First-principles data

Calculations on Cu3AsTe4 in I-42m with HSE12s yield a density of states within about 0.4 eV of the Fermi level of 0.209 states/eV per atom.
Calculations on a neutral native nitrogen interstitial in BaBe2N2 in I4/mcm (30-atom host supercell) with HSE06 yield a calculated widest gap near the Fermi level of 1.428 eV, a calculated gap between filled and empty levels of 1.428 eV, a net spin moment of the cell of 1 μB and a largest spin moment on one atom of 0.300 μB.
Calculations on Ni substituting for Ag in Pt6AgIn in P4/mmm (1 in 4) with PBEsol yield a density of states within about 0.4 eV of the Fermi level of 0.891 states/eV per atom.
With PBEsol+DMFT, we obtain for Fe4Pd5 in I4/mmm a largest lasting moment of a d shell in the paramagnet of 2.661 μB and a largest instantaneous moment of a d shell of 2.855 μB.
Calculations on a beryllium atom occupying a tin lattice site in 2H-stannic sulfide in P-3m1 (1/9 substitution) with rVV10 (remark: doubtful) yield a net spin moment of the cell of 0.105 μB and a largest spin moment on one atom of 0.012 μB.
With r2SCAN, we obtain for BiGaSe3 (010) in P2_1/m (thickness t = 15.6 Å) (remark: doubtful: the cells may differ in a second way, such as a distortion that only some of them made, so their differences needn't come from the stated change) an ionization energy of 5.40 eV.
Calculations on RuWO5 (110) in Pmma (thickness t = 6.7 Å) with LDA yield a work function of 5.51 eV.
Calculations on a slab model of the (001) surface of SrCuSn2 (~9 Å thick) with PBEsol+D3(BJ) yield a work function of 3.96 eV.
With r2SCAN, we obtain for LaCo2 (11-20) in P6/mmm (thickness t = 9.7 Å) (remark: doubtful) a surface energy of 1.41 J/m2.
Calculations on the (110) surface of Ta4Rh in I4/m (10.1 Å film) with MACE-MPA-0 (machine-learned potential) yield a surface energy of 2.88 J/m2.
With PET-MAD-S 1.6 (machine-learned potential), we obtain for Ge6Se5S in Imm2 (remark: doubtful: it includes the strain energy of another functional's geometry) an energy of mixing from GeS and GeSe in the Amm2 structure of 2.942 meV/atom.
Calculations on AlSiP3 (001) in Pnma (thickness t = 12.1 Å) with revTPSS yield an electron affinity of 4.61 eV.
With r2SCAN, we obtain for a (100) film of HfRhSi (about 13 Å thick, with Nb for the outermost Hf) a net magnetic moment of 0.08 μB/atom.
Calculations on CdAlSbS (11-20) in R3m (thickness t = 10.6 Å) with r²SCAN+SOC (remark: doubtful: it includes the strain energy of another functional's geometry) yield a surface energy of 0.48 J/m2.
Calculations on PdGa3 (100) in Cmcm (thickness t = 6.8 Å) with HSE06 yield a work function of 4.09 eV.
With PBEsol, we obtain for BaMgPt2Al in I-4m2 a formation energy of -0.79 eV/atom.